Relaxed structures from a DFT study of interstitial H near the interface of amorphous HfO2 on amorphous In2O3

They can include metastable forms and reference structures, such as a clean host or a free molecule. Learned potentials proposed many of the starting structures, and made any amorphous part.

A periodic cell (HHf40In52O158, charge -1), relaxed in r2SCAN:
251
Lattice="11 0 0 0 11 0 0 0 26.2338" pbc="T T T"
O 7.781 3.722 0
O 10.848 9.498 -0.001
O 9.53 7.13 0.23
Hf 7.726 8.112 0.181
Hf 5.735 5.391 0.334
O 5.825 9.429 0.306
O 0.04 4.585 0.413
In 1.875 5.697 0.434
O 4.007 6.349 0.493
In 9.821 0.264 0.618
O 1.026 0.813 0.634
O 7.701 0.932 0.755
O 2.74 3.675 1.011
O 2.763 9.636 1.133
In 4.264 8.223 1.33
In 5.724 0.31 1.432
In 0.772 2.925 1.455
O 3.775 1.247 1.627
O 6.642 7.041 1.599
O 8.658 9.347 1.632
O 9.895 2.008 1.913
In 10.741 8.282 1.859
O 1.546 7.177 2.006
In 7.904 2.847 2.078
O 5.617 4.537 2.132
In 2.108 0.127 2.465
O 6.092 1.973 2.693
In 4.191 3.037 2.733
O 1.007 4.707 2.939
O 8.251 4.665 3.129
O 0.215 10.113 3.07
O 1.367 1.928 3.322
O 4.297 7.456 3.331
In 7.532 9.161 3.325
O 5.655 10.14 3.27
In 6.483 5.917 3.466
In 10.161 5.311 3.653
In 2.377 6.382 3.738
O 10.024 7.43 3.711
In 10.287 1.411 3.936
O 8.248 1.941 4.119
O 3.504 4.49 4.191
O 7.157 7.565 4.493
O 2.696 10.518 4.509
In 6.345 0.899 4.61
O 4.335 1.972 4.681
In 1.575 3.576 4.701
O 10.423 3.389 4.806
In 4.268 9.001 4.816
In 0.811 9.536 5.033
O 7.928 10.378 4.954
O 2.27 7.984 5.222
O 6.407 4.99 5.43
In 8.283 3.569 5.497
O 1.252 5.564 5.568
In 8.95 7.505 5.645
O 10.736 0.426 5.697
O 9.23 5.478 5.696
In 4.804 3.678 5.843
In 3.21 0.821 6.156
O 6.688 2.366 6.241
O 5.113 10.656 6.173
O 1.843 2.512 6.462
O 10.387 8.843 6.467
O 4.63 7.886 6.622
In 9.017 10.51 6.678
In 10.75 4.903 7.038
In 2.62 6.686 6.963
O 4.175 5.166 7.239
In 6.017 6.306 7.172
O 7.592 7.856 7.199
O 9.632 3.06 7.433
In 0.333 1.548 7.547
O 4.217 2.298 7.492
O 1.894 10.848 7.621
In 6.012 1.332 7.905
In 5.733 9.294 7.888
O 1.576 4.976 8.128
O 7.416 10.732 8.073
O 10.098 6.428 8.331
O 10.139 0.057 8.409
In 2.969 3.569 8.565
O 7.286 5.106 8.593
O 1.714 7.653 8.553
In 0.395 9.231 8.597
O 4.709 10.907 9.023
In 8.281 7.124 9.097
O 5.94 7.598 9.117
In 8.706 3.45 9.341
O 1.514 2.114 9.373
In 2.673 0.3 9.624
O 6.624 2.336 9.637
In 0.735 6.02 9.719
O 9.575 8.823 9.701
O 10.477 4.302 9.962
In 8.623 10.756 10.013
O 4.054 4.189 10.18
In 6.047 4.447 10.192
O 1.366 9.927 10.45
O 9.328 1.753 10.625
O 6.696 9.966 10.808
In 5.585 0.757 10.9
In 0.358 2.826 11.099
O 7.933 7.252 11.191
In 5.709 7.968 11.186
O 7.859 4.226 11.278
O 3.591 7.414 11.282
O 3.609 1.109 11.355
O 0.481 7.122 11.442
O 1.687 4.698 11.513
O 5.757 5.857 11.755
In 9.702 8.225 11.815
In 2.01 8.578 11.914
In 3.669 5.397 11.976
O 9.036 10.239 12.094
In 8.294 2.548 12.417
O 6.744 1.146 12.533
O 0.953 1.557 12.751
In 7.695 5.795 12.769
O 10.235 3.645 12.855
In 0.237 5.459 12.924
In 3.028 2.223 13.063
O 4.46 3.68 13.117
O 5.849 8.691 13.19
O 0.215 8.992 13.306
In 7.228 10.239 13.299
O 9.518 6.755 13.402
In 10.486 10.939 13.385
O 3.098 9.089 13.593
O 9.276 1.562 14.019
O 7.236 3.557 14.11
O 1.602 3.917 14.22
O 4.01 6.075 14.168
Hf 0.14 2.631 14.629
O 6.742 6.06 14.598
O 3.582 1.08 14.678
O 0.811 6.423 14.682
Hf 5.402 4.37 14.791
Hf 4.548 8.142 14.751
O 8.851 9.353 14.764
In 2.258 10.405 14.981
Hf 10.506 7.98 15.122
O 6.929 0.396 15.191
O 0.494 0.52 15.151
Hf 2.449 5.537 15.521
Hf 7.953 2.281 15.588
O 9.711 3.682 15.628
O 6.233 8.463 15.847
O 1.204 8.758 15.805
O 3.604 3.885 15.93
O 4.056 9.828 15.931
Hf 4.941 0.669 16.199
O 5.928 2.687 16.217
O 9.25 6.564 16.246
O 3.302 7.242 16.297
Hf 7.17 6.88 16.468
Hf 8.148 10.179 16.539
O 9.154 0.954 16.6
O 0.905 2.41 16.617
O 5.7 5.413 16.702
O 10.163 9.669 17.076
Hf 9.419 4.774 17.281
O 1.699 5.044 17.332
Hf 0.087 0.684 17.415
O 8.052 3.283 17.446
O 6.241 10.771 17.546
Hf 2.585 3.124 17.618
Hf 2.225 8.418 17.576
O 3.724 1.208 17.673
O 7.962 8.434 17.712
O 1.75 10.461 17.654
Hf 6.255 4.046 17.979
O 0.467 7.394 18.048
O 7.675 5.636 18.256
H 3.995 8.868 18.304
O 4.403 3.55 18.525
O 10.598 4.439 18.797
Hf 9.915 8.619 18.847
O 8.422 10.437 18.846
O 1.5 1.64 18.999
O 10.088 1.566 19.054
Hf 6.577 9.607 19.083
O 2.971 6.719 19.209
O 5.915 7.727 19.16
Hf 1.185 5.842 19.337
Hf 2.845 0.125 19.379
O 2.166 3.922 19.616
O 2.217 9.151 19.718
O 8.897 7.307 19.948
Hf 0.238 2.934 20.142
O 6.119 4.455 20.112
O 4.784 10.196 20.137
O 10.507 9.969 20.204
Hf 7.07 6.408 20.26
Hf 4.013 8.041 20.252
Hf 8.93 0.616 20.426
Hf 4.138 3.58 20.507
O 0.357 7.395 20.549
O 3.905 1.597 20.569
O 7.153 1.767 20.609
O 7.163 10.21 21.055
O 0.293 4.908 21.178
O 8.448 5.117 21.25
O 9.558 2.511 21.347
O 1.855 10.977 21.328
O 5.373 6.912 21.402
Hf 0.978 9.125 21.54
Hf 5.611 0.676 21.564
Hf 7.426 3.494 21.8
Hf 9.867 6.558 21.807
O 3.198 4.659 21.94
O 1.085 2.498 22.032
O 2.835 8.072 21.967
O 7.782 7.553 22.07
O 5.347 2.811 22.2
O 9.295 0.154 22.391
O 10.029 8.555 22.577
O 4.199 0.008 22.811
Hf 8.076 9.549 22.868
Hf 2.363 1.066 22.974
Hf 1.297 4.466 22.996
O 6.388 4.882 23.035
O 0.718 6.521 23.121
Hf 10.171 1.837 23.313
Hf 6.304 6.898 23.317
O 6.747 0.38 23.513
O 8.156 2.848 23.535
Hf 4.418 4.379 23.586
O 6.154 8.912 23.646
O 1.202 9.128 23.723
O 2.981 2.831 23.868
O 9.347 6.297 23.904
O 4.454 6.433 23.878
Hf 2.603 7.353 23.889
O 0.724 0.691 23.99
O 10.728 3.705 24.002
O 2.458 5.245 24.505
Hf 10.494 7.921 24.599
Hf 5.001 10.329 24.563
O 8.603 9.03 24.78
O 3.541 8.898 24.917
O 3.097 0.416 24.965
O 9.285 1.189 25.045
Hf 7.371 1.834 25.108
O 6.861 6.587 25.319
In 9.428 4.822 25.378
O 5.053 3.844 25.457
O 5.465 1.111 25.632
O 1.302 7.466 25.558
Hf 1.762 10.028 25.579
In 3.558 2.246 25.91

A periodic cell (HHf40In52O158, charge -1), relaxed in r2SCAN:
251
Lattice="11 0 0 0 11 0 0 0 26.2338" pbc="T T T"
O 7.775 3.782 0.016
O 10.895 9.521 0.025
O 9.528 7.125 0.226
Hf 7.717 8.174 0.182
Hf 5.719 5.433 0.309
O 5.872 9.488 0.265
O 0.035 4.602 0.415
In 1.875 5.708 0.519
O 3.995 6.416 0.491
In 9.861 0.273 0.624
O 1.109 0.844 0.584
O 7.757 0.93 0.783
O 2.743 3.69 1.014
O 2.827 9.67 1.139
In 5.745 0.362 1.401
In 0.787 2.942 1.443
In 4.348 8.263 1.361
O 3.792 1.277 1.613
O 6.599 7.161 1.639
O 8.707 9.352 1.647
O 9.94 2.013 1.902
In 10.754 8.322 1.885
In 7.944 2.874 2.057
O 5.607 4.604 2.119
O 1.541 7.223 2.064
In 2.153 0.152 2.47
O 6.112 2.028 2.663
In 4.204 3.077 2.705
O 1.031 4.738 2.928
O 8.259 4.685 3.141
O 0.242 10.164 3.086
O 5.676 10.156 3.219
O 1.394 1.946 3.314
In 7.539 9.154 3.313
O 4.305 7.471 3.357
In 6.482 5.949 3.463
In 10.181 5.332 3.646
O 10.011 7.447 3.714
In 2.39 6.413 3.771
In 10.315 1.403 3.917
O 8.277 1.94 4.078
O 3.514 4.51 4.19
O 7.154 7.582 4.516
O 2.729 10.524 4.494
In 6.369 0.915 4.556
O 4.349 1.987 4.645
In 1.586 3.593 4.693
O 10.439 3.397 4.769
In 4.288 9.012 4.823
O 7.944 10.384 4.937
In 0.846 9.569 5.06
O 2.282 8.006 5.26
O 6.42 5.005 5.419
In 8.309 3.578 5.452
O 1.26 5.573 5.577
In 8.96 7.509 5.645
O 10.748 0.439 5.695
O 9.253 5.484 5.702
In 4.819 3.69 5.817
In 3.235 0.84 6.121
O 5.156 10.67 6.127
O 6.709 2.38 6.183
O 1.855 2.526 6.459
O 10.401 8.845 6.467
O 4.654 7.887 6.615
In 9.035 10.518 6.661
In 2.631 6.68 6.982
In 10.755 4.901 7.059
O 4.19 5.163 7.242
In 6.034 6.302 7.152
O 7.613 7.86 7.209
O 9.637 3.046 7.405
In 0.347 1.539 7.538
O 4.245 2.297 7.452
O 1.916 10.828 7.544
In 6.041 1.318 7.821
In 5.786 9.286 7.841
O 1.588 4.965 8.134
O 7.45 10.735 8.064
O 10.17 0.03 8.404
O 10.108 6.433 8.355
In 2.969 3.534 8.528
O 7.289 5.107 8.588
O 1.714 7.624 8.573
In 0.358 9.163 8.589
O 4.744 10.888 8.936
In 8.278 7.106 9.117
O 5.943 7.589 9.087
In 8.696 3.434 9.319
O 1.54 2.064 9.354
In 2.687 0.218 9.538
O 6.641 2.349 9.551
In 0.739 5.981 9.749
O 9.557 8.802 9.722
O 10.488 4.246 9.905
In 8.666 10.755 10.01
O 4.048 4.077 10.183
In 6.036 4.434 10.169
O 1.382 9.873 10.403
O 9.316 1.754 10.607
In 5.625 0.782 10.778
O 6.694 9.972 10.807
In 0.371 2.794 11.079
In 5.65 7.939 11.118
O 7.885 7.244 11.21
O 3.541 7.357 11.199
O 3.646 0.944 11.272
O 7.83 4.249 11.289
O 1.634 4.704 11.497
O 0.418 7.083 11.473
O 5.694 5.836 11.722
In 3.617 5.334 11.938
In 9.656 8.207 11.851
In 1.981 8.522 11.878
O 9.017 10.235 12.087
In 8.295 2.574 12.403
O 6.699 1.221 12.465
O 1.062 1.621 12.75
O 10.225 3.614 12.819
In 7.566 5.824 12.83
In 3.12 2.069 12.932
In 0.193 5.457 12.978
O 4.426 3.602 13.082
O 5.834 8.642 13.105
In 7.124 10.263 13.147
O 0.224 8.957 13.313
O 9.43 6.711 13.44
O 3.152 8.88 13.586
In 10.245 10.745 13.687
O 9.254 1.534 13.99
O 3.838 5.997 14.074
O 7.23 3.572 14.173
O 1.502 4.026 14.239
O 3.691 0.867 14.516
Hf 0.161 2.607 14.535
O 6.351 6.168 14.568
Hf 4.667 7.892 14.631
O 8.828 9.331 14.654
In 2.245 10.318 14.74
Hf 5.352 4.243 14.795
O 0.692 6.399 14.83
O 6.898 0.253 15.084
O 0.553 0.525 15.156
Hf 10.37 7.911 15.219
Hf 2.394 5.491 15.51
Hf 7.935 2.125 15.575
O 9.673 3.549 15.578
O 6.286 8.469 15.771
O 1.121 8.852 15.778
O 3.551 3.818 15.895
Hf 4.903 0.578 16.172
O 5.887 2.487 16.172
O 9.027 6.453 16.233
O 3.811 9.735 16.151
O 3.414 7.15 16.299
O 9.15 0.68 16.545
Hf 7.993 9.928 16.508
O 0.89 2.484 16.581
O 5.798 5.097 16.666
Hf 6.982 6.794 16.679
O 9.824 8.986 16.977
Hf 9.401 4.671 17.216
Hf 2.384 8.574 17.314
Hf 0.069 0.851 17.42
O 8.081 3.092 17.416
O 1.792 5.077 17.388
O 3.551 1.155 17.541
O 6.297 10.81 17.463
Hf 2.585 3.126 17.64
O 7.44 8.345 17.964
O 1.309 10.351 18.02
Hf 6.326 3.857 18.063
O 0.793 7.478 18.109
O 7.81 5.437 18.274
H 5.837 6.627 18.418
O 4.412 3.418 18.535
O 10.634 4.503 18.742
O 1.459 1.707 18.949
O 8.581 10.344 18.885
O 10.039 1.655 19.023
Hf 10.206 8.691 18.976
O 3.201 9.039 19.193
Hf 6.608 9.861 19.205
Hf 1.229 5.857 19.329
Hf 2.861 0.203 19.36
O 2.096 3.923 19.618
O 3.221 6.148 19.667
O 4.912 10.976 19.743
O 9.098 7.314 19.857
O 6.154 4.513 20.016
Hf 7.085 6.56 19.989
O 5.847 8.292 20.033
Hf 0.214 3.009 20.124
O 10.58 10.085 20.392
Hf 8.926 0.693 20.472
O 7.186 1.983 20.494
Hf 4.062 3.998 20.455
O 0.506 7.596 20.582
Hf 4.014 7.676 20.577
O 3.594 1.888 20.743
O 7.144 10.533 21.127
O 0.252 5.029 21.153
Hf 5.471 1.077 21.296
O 9.57 2.585 21.338
O 8.349 5.296 21.253
O 2.053 10.791 21.256
O 5.44 6.431 21.453
Hf 7.42 3.642 21.809
Hf 9.841 6.65 21.803
Hf 0.879 9.199 21.799
O 1.063 2.572 22.011
O 5.307 3.084 22.041
O 3.087 4.79 22.032
O 7.792 7.718 21.962
O 2.803 8.139 22.081
O 9.301 0.226 22.416
O 10.022 8.614 22.649
O 4.453 0.202 22.751
Hf 2.489 1.179 22.817
Hf 8.024 9.642 22.915
Hf 1.255 4.56 23.019
O 0.657 6.577 23.179
Hf 10.224 1.881 23.295
O 6.497 4.804 23.315
Hf 6.487 6.832 23.27
O 8.108 2.721 23.449
Hf 4.426 4.464 23.598
O 6.108 8.857 23.566
O 0.815 0.675 23.769
O 6.994 0.185 23.937
O 3.016 2.876 23.851
O 9.22 6.348 23.857
O 4.54 6.495 23.884
O 1.183 9.107 23.86
O 10.668 3.78 23.988
Hf 2.648 7.365 24.031
O 2.463 5.286 24.538
Hf 5.087 10.364 24.53
Hf 10.488 7.922 24.664
O 3.15 0.442 24.835
O 8.623 9.038 24.802
O 3.571 8.944 24.943
O 9.441 1.331 25.108
Hf 7.45 1.807 25.127
In 9.403 4.892 25.403
O 6.87 6.65 25.354
O 4.964 3.925 25.489
O 5.472 1.209 25.637
O 1.299 7.425 25.624
Hf 1.83 10.109 25.601
In 3.559 2.261 25.882

A periodic cell (HHf40In52O158, charge -1), relaxed in r2SCAN:
251
Lattice="11 0 0 0 11 0 0 0 26.2338" pbc="T T T"
O 10.895 9.505 0.057
Hf 7.722 8.186 0.235
Hf 5.62 5.462 0.349
O 9.528 7.168 0.286
O 5.858 9.486 0.272
O 0.014 4.587 0.424
In 9.844 0.258 0.596
O 1.096 0.813 0.589
In 1.833 5.716 0.564
O 3.936 6.446 0.565
O 7.739 0.9 0.731
O 2.737 3.684 1.008
O 2.841 9.638 1.171
In 5.746 0.342 1.404
In 0.783 2.921 1.451
In 4.401 8.278 1.467
O 3.787 1.259 1.609
O 6.545 7.21 1.7
O 8.681 9.362 1.697
O 9.934 1.974 1.881
In 10.717 8.326 1.95
In 7.952 2.841 2.051
O 5.592 4.598 2.128
O 1.486 7.212 2.11
In 2.154 0.121 2.491
O 6.11 2.011 2.647
In 4.197 3.05 2.715
O 1.03 4.704 2.909
O 8.267 4.67 3.088
O 0.238 10.148 3.137
O 5.666 10.108 3.207
O 1.391 1.912 3.304
O 4.286 7.438 3.421
In 7.528 9.094 3.372
In 6.512 5.905 3.486
In 10.182 5.299 3.652
O 9.951 7.41 3.736
In 2.375 6.387 3.789
In 10.311 1.331 3.902
O 8.273 1.888 4.049
O 3.502 4.471 4.2
In 6.359 0.873 4.543
O 2.734 10.485 4.501
O 4.348 1.945 4.634
O 7.143 7.527 4.58
O 10.43 3.341 4.723
In 1.573 3.552 4.691
In 4.281 8.972 4.884
O 7.923 10.356 4.968
In 0.862 9.556 5.134
O 2.281 7.972 5.293
O 6.429 4.934 5.412
In 8.32 3.497 5.46
O 1.22 5.536 5.545
O 10.718 0.391 5.702
O 9.246 5.409 5.7
In 8.971 7.438 5.703
In 4.814 3.642 5.82
In 3.235 0.8 6.128
O 5.157 10.633 6.135
O 6.702 2.318 6.164
O 1.838 2.453 6.432
O 10.393 8.796 6.496
O 4.665 7.841 6.663
In 9.022 10.457 6.694
In 2.642 6.611 6.966
In 10.741 4.81 7.066
In 6.051 6.244 7.145
O 4.212 5.118 7.243
O 7.604 7.806 7.249
O 9.605 2.948 7.342
O 4.242 2.255 7.448
In 0.356 1.451 7.532
O 1.911 10.743 7.515
In 6.027 1.231 7.774
In 5.79 9.199 7.917
O 1.623 4.883 8.059
O 7.436 10.664 8.099
O 10.093 6.392 8.318
O 10.171 10.961 8.427
O 1.718 7.556 8.535
In 2.986 3.466 8.578
O 7.305 5.053 8.557
In 0.338 9.074 8.645
O 4.721 10.818 8.914
In 8.268 7.027 9.153
O 5.964 7.511 9.172
O 1.57 1.956 9.325
In 8.699 3.325 9.269
O 6.657 2.287 9.489
In 2.67 0.08 9.556
O 10.548 4.104 9.735
In 0.763 5.912 9.66
O 9.497 8.766 9.743
In 8.631 10.685 10.054
O 4.105 4.007 10.202
In 6.074 4.402 10.154
O 1.4 9.732 10.434
O 9.32 1.647 10.586
In 5.612 0.759 10.705
O 6.639 9.925 10.837
In 0.408 2.692 11.01
O 3.653 0.944 11.222
O 7.899 4.162 11.196
In 5.673 7.86 11.227
O 1.709 4.635 11.308
O 0.335 7.046 11.303
O 7.911 7.153 11.27
O 3.558 7.316 11.327
O 5.75 5.747 11.765
In 9.639 8.18 11.852
In 3.651 5.304 11.954
In 1.911 8.366 12.044
O 8.883 10.165 12.23
In 8.317 2.482 12.346
O 6.615 1.25 12.424
O 1.165 1.641 12.74
O 10.274 3.548 12.677
In 0.309 5.367 12.759
In 7.686 5.647 12.821
In 3.212 2.055 12.898
O 4.399 3.664 13.152
O 5.811 8.613 13.216
O 0.144 8.962 13.237
In 6.962 10.316 13.152
O 9.588 6.557 13.42
O 3.146 9.125 13.572
O 1.379 6.771 13.911
In 10.115 10.636 13.88
O 9.283 1.54 13.966
O 7.223 3.611 14.011
O 1.516 4.072 14.146
O 4.052 6.054 14.207
Hf 0.215 2.602 14.455
O 3.719 0.965 14.581
O 6.719 6.075 14.628
Hf 5.366 4.407 14.814
Hf 4.485 8.074 14.751
In 2.219 10.436 14.826
Hf 10.661 7.574 14.986
O 9.032 9.196 15.017
O 6.96 0.338 15.101
O 0.524 0.576 15.178
O 9.71 3.666 15.344
Hf 2.334 5.55 15.422
Hf 7.98 2.373 15.528
O 1.046 8.83 15.762
O 3.518 3.93 15.914
O 6.064 8.449 15.922
O 0.368 5.862 16.013
O 3.797 9.785 16.136
Hf 4.978 0.67 16.172
O 5.946 2.653 16.19
O 9.079 6.632 16.217
O 3.226 7.212 16.317
Hf 7.099 6.91 16.52
O 9.134 1.058 16.57
O 0.911 2.626 16.555
Hf 8.201 10.221 16.604
O 5.651 5.383 16.71
Hf 9.804 4.886 16.902
O 8.138 3.576 17.247
O 10.192 9.948 17.334
Hf 0.096 0.845 17.436
Hf 2.269 8.632 17.369
H 2.071 5.113 17.478
O 6.258 10.773 17.46
O 3.722 1.292 17.607
Hf 2.647 3.139 17.63
O 7.955 8.514 17.791
O 1.667 10.567 17.807
Hf 6.348 4.121 18.024
O 0.67 7.599 18.242
O 7.466 5.842 18.347
O 4.458 3.569 18.544
O 10.747 4.608 18.681
Hf 9.977 8.736 18.915
O 8.366 10.59 18.906
O 1.501 1.753 18.95
O 10.077 1.673 19.061
O 3.168 9.115 19.213
Hf 6.547 9.783 19.151
Hf 2.937 0.23 19.359
O 5.833 7.949 19.413
Hf 1.189 5.965 19.481
O 2.144 3.996 19.594
O 3.146 6.35 19.627
O 4.957 10.842 19.9
O 9.047 7.306 19.994
Hf 0.241 3.055 20.086
O 6.157 4.518 20.156
Hf 7.139 6.492 20.247
O 10.484 10.023 20.347
Hf 8.928 0.724 20.465
Hf 4.101 3.769 20.508
Hf 4.028 7.77 20.535
O 7.191 1.892 20.626
O 0.499 7.543 20.734
O 3.677 1.806 20.777
O 7.12 10.311 21.131
O 0.28 5.02 21.186
O 1.961 10.824 21.196
O 9.586 2.61 21.348
O 8.43 5.23 21.35
O 5.47 6.744 21.545
Hf 5.61 0.866 21.55
Hf 0.859 9.218 21.809
Hf 7.434 3.586 21.854
Hf 9.871 6.641 21.891
O 1.101 2.581 21.962
O 3.187 4.784 21.998
O 7.807 7.686 22.079
O 2.791 8.157 22.08
O 5.356 2.925 22.197
O 9.272 0.23 22.413
O 4.258 0.001 22.746
O 10.018 8.626 22.711
Hf 2.459 1.145 22.806
Hf 8.035 9.64 22.926
Hf 1.313 4.515 23.03
O 6.454 4.854 23.237
O 0.659 6.528 23.244
Hf 10.221 1.882 23.274
Hf 6.468 6.872 23.409
O 8.192 2.842 23.534
O 6.781 0.388 23.578
Hf 4.434 4.44 23.627
O 0.78 0.652 23.716
O 6.158 8.899 23.685
O 2.983 2.868 23.841
O 9.226 6.35 23.944
O 1.18 9.097 23.877
O 10.748 3.738 24.012
O 4.548 6.482 23.985
Hf 2.634 7.357 24.023
O 2.492 5.271 24.537
Hf 5.022 10.361 24.55
Hf 10.487 7.928 24.727
O 3.101 0.449 24.876
O 3.559 8.939 24.943
O 8.595 9.091 24.856
O 9.378 1.219 25.035
Hf 7.43 1.821 25.11
In 9.409 4.815 25.377
O 6.885 6.606 25.45
O 4.986 3.9 25.514
O 5.473 1.165 25.619
O 1.315 7.433 25.646
Hf 1.835 10.065 25.649
In 3.54 2.25 25.891
O 7.818 3.671 26.223

A periodic cell (HHf40In52O158, charge +1), relaxed in r2SCAN:
251
Lattice="11 0 0 0 11 0 0 0 26.2338" pbc="T T T"
O 10.889 9.493 0.013
Hf 7.721 8.142 0.227
Hf 5.575 5.494 0.337
O 9.529 7.154 0.273
O 5.841 9.472 0.259
O 10.998 4.573 0.409
O 3.887 6.465 0.524
In 9.843 0.236 0.64
O 1.071 0.838 0.567
In 1.807 5.702 0.594
O 7.74 0.871 0.746
O 2.727 3.687 0.993
O 2.797 9.685 1.114
In 5.734 0.348 1.394
In 0.769 2.912 1.416
In 4.318 8.299 1.428
O 3.785 1.278 1.594
O 6.495 7.189 1.646
O 8.665 9.338 1.679
O 9.909 1.99 1.895
In 10.722 8.328 1.907
In 7.933 2.868 2.047
O 5.576 4.611 2.109
O 1.515 7.259 2.085
In 2.128 0.154 2.456
O 6.103 2.022 2.643
In 4.189 3.07 2.703
O 1.014 4.761 2.897
O 8.254 4.726 3.03
O 0.196 10.193 3.062
O 5.619 10.165 3.225
O 1.375 1.957 3.292
In 7.481 9.177 3.344
O 4.251 7.499 3.403
In 6.496 5.934 3.459
In 10.15 5.339 3.618
In 2.356 6.441 3.796
O 10.042 7.464 3.761
In 10.29 1.43 3.92
O 8.249 1.991 4.095
O 3.5 4.506 4.18
O 7.159 7.569 4.508
O 2.668 10.553 4.504
In 6.333 0.945 4.571
O 4.343 1.986 4.652
In 1.576 3.605 4.664
O 10.431 3.421 4.775
In 4.221 9.04 4.859
In 0.775 9.575 5.029
O 7.878 10.427 4.952
O 2.227 8.043 5.292
O 6.407 4.993 5.417
In 8.286 3.573 5.511
O 1.27 5.586 5.568
O 10.706 0.46 5.695
O 9.215 5.483 5.668
In 8.951 7.514 5.665
In 4.792 3.698 5.821
In 3.191 0.858 6.136
O 6.686 2.368 6.233
O 5.082 10.668 6.176
O 1.829 2.552 6.447
O 10.356 8.891 6.482
O 4.6 7.892 6.646
In 8.977 10.55 6.669
In 10.748 4.925 6.997
In 2.608 6.728 7.002
In 6.007 6.319 7.145
O 4.162 5.179 7.241
O 7.563 7.875 7.193
O 9.626 3.092 7.428
In 0.317 1.577 7.528
O 4.204 2.314 7.473
O 1.872 10.883 7.617
In 5.993 1.345 7.89
In 5.707 9.31 7.877
O 1.548 5.016 8.135
O 7.391 10.74 8.098
O 10.06 6.456 8.281
O 10.106 0.098 8.402
In 2.953 3.603 8.522
O 7.269 5.129 8.595
O 1.686 7.697 8.6
In 0.356 9.274 8.569
O 4.701 10.93 9.037
In 8.252 7.15 9.087
O 5.929 7.63 9.121
In 8.681 3.473 9.331
O 1.495 2.158 9.358
In 2.654 0.341 9.602
O 6.623 2.357 9.621
In 0.661 6.063 9.694
O 9.547 8.844 9.705
O 10.415 4.364 9.992
In 8.608 10.785 10
O 4.033 4.159 10.176
In 6.025 4.464 10.177
O 1.303 10.004 10.448
O 9.324 1.781 10.637
In 5.571 0.805 10.89
O 6.665 9.992 10.9
In 0.35 2.88 11.068
O 7.891 7.281 11.193
In 5.69 7.991 11.173
O 7.82 4.249 11.3
O 3.58 7.436 11.305
O 3.589 1.112 11.351
O 0.431 7.14 11.442
O 1.651 4.72 11.524
O 5.716 5.878 11.74
In 9.651 8.247 11.82
In 1.956 8.585 11.805
In 3.635 5.387 11.924
O 9.014 10.274 12.086
In 8.28 2.577 12.417
O 6.707 1.205 12.545
O 0.969 1.588 12.715
In 7.643 5.829 12.765
O 10.233 3.655 12.868
In 0.198 5.495 12.928
In 3.043 2.246 13.031
O 4.476 3.687 13.118
In 10.542 0.02 13.235
O 5.811 8.679 13.234
In 7.19 10.263 13.242
O 0.146 9.03 13.303
O 9.474 6.761 13.407
O 3.032 9.077 13.521
O 9.269 1.553 14.002
O 3.896 6.054 14.097
O 7.237 3.592 14.175
O 1.614 3.905 14.211
O 3.655 1.018 14.597
Hf 0.131 2.639 14.598
O 6.63 6.14 14.582
Hf 4.396 8.019 14.557
O 0.755 6.424 14.728
Hf 5.387 4.351 14.803
O 8.657 9.198 14.769
In 2.236 10.449 14.842
O 0.492 0.542 15.107
Hf 10.443 8.03 15.12
O 6.934 0.372 15.173
Hf 2.386 5.482 15.518
Hf 7.957 2.245 15.582
O 9.711 3.642 15.641
O 1.199 8.829 15.715
O 3.61 3.875 15.935
O 5.945 8.34 15.934
O 3.858 9.751 16.048
Hf 4.93 0.671 16.166
O 5.915 2.61 16.232
O 9.254 6.507 16.263
O 3.316 7.166 16.275
Hf 7.212 6.811 16.475
Hf 8.169 10.148 16.522
O 9.181 0.903 16.595
O 0.929 2.436 16.592
H 5.637 8.986 16.593
O 5.736 5.353 16.715
O 10.096 9.43 16.947
Hf 9.433 4.721 17.292
Hf 0.123 0.769 17.416
O 1.716 5.047 17.366
Hf 2.305 8.527 17.364
O 6.189 10.575 17.415
O 8.054 3.236 17.459
O 3.69 1.18 17.617
Hf 2.59 3.127 17.657
O 7.805 8.393 17.673
O 1.565 10.42 17.867
Hf 6.265 3.99 18.012
O 0.693 7.488 18.116
O 7.685 5.627 18.231
O 4.426 3.439 18.555
O 10.623 4.451 18.806
O 8.481 10.396 18.809
Hf 10.011 8.623 18.851
O 10.111 1.558 19.047
O 1.526 1.676 18.952
Hf 6.596 9.669 19.143
O 3.226 9.051 19.172
Hf 2.958 0.154 19.375
Hf 1.225 5.829 19.369
O 5.862 7.838 19.359
O 3.158 6.291 19.55
O 2.156 3.9 19.632
O 9.032 7.248 19.89
O 5.007 10.742 19.901
Hf 0.266 2.929 20.143
O 6.159 4.475 20.08
Hf 7.156 6.405 20.237
O 10.533 9.931 20.254
Hf 8.962 0.604 20.436
Hf 4.12 3.659 20.531
Hf 4.039 7.677 20.509
O 7.229 1.801 20.589
O 0.483 7.452 20.61
O 3.688 1.7 20.788
O 7.215 10.236 21.068
O 0.318 4.924 21.178
O 1.962 10.74 21.204
O 9.605 2.486 21.346
O 8.467 5.132 21.27
O 5.494 6.672 21.507
Hf 5.656 0.775 21.554
Hf 0.875 9.102 21.749
Hf 7.482 3.489 21.833
Hf 9.914 6.539 21.845
O 1.118 2.47 21.991
O 3.224 4.721 21.972
O 7.821 7.576 22.007
O 2.786 8.057 22.034
O 5.403 2.847 22.148
O 9.345 0.122 22.379
O 10.027 8.529 22.642
O 4.278 10.919 22.727
Hf 2.499 1.063 22.822
Hf 8.067 9.558 22.894
Hf 1.341 4.448 23.016
O 6.482 4.793 23.177
O 0.673 6.469 23.186
Hf 10.253 1.782 23.295
Hf 6.5 6.809 23.397
O 6.803 0.323 23.513
O 8.23 2.774 23.516
Hf 4.462 4.4 23.616
O 6.175 8.838 23.634
O 0.836 0.589 23.813
O 3.023 2.82 23.809
O 1.173 9.034 23.829
O 9.239 6.276 23.898
O 10.776 3.657 23.998
O 4.578 6.438 23.968
Hf 2.636 7.307 24.017
O 2.519 5.226 24.497
Hf 5.044 10.302 24.544
Hf 10.485 7.872 24.696
O 8.591 9.008 24.807
O 3.158 0.435 24.865
O 3.537 8.915 24.913
O 9.382 1.116 25.025
Hf 7.453 1.769 25.111
In 9.416 4.742 25.33
O 6.908 6.55 25.425
O 5.002 3.89 25.508
O 5.504 1.13 25.584
O 1.284 7.352 25.606
Hf 1.797 10.1 25.563
In 3.563 2.249 25.879
O 7.858 3.589 26.186
